{"formula": "AcPt2Si2", "sg": "#129", "xc": "r2SCAN", "orbital-resolved DOS at EF for Ac 6d (eV⁻¹ per Ac atom)": 0.68, "orbital-resolved DOS at EF for Ac 5f (eV⁻¹ per Ac atom)": 0.12, "orbital-resolved DOS at EF for Pt 5d (eV⁻¹ per Pt atom)": 0.32, "orbital-resolved DOS at EF for Si 3p (eV⁻¹ per Si atom)": 0.41}
{"formula": "Mg8NiPt2", "sg": "#71", "xc": "r2SCAN", "orbital-resolved DOS at EF for Ni 3d (eV⁻¹ per Ni atom)": 0.48, "orbital-resolved DOS at EF for Pt 5d (eV⁻¹ per Pt atom)": 0.12}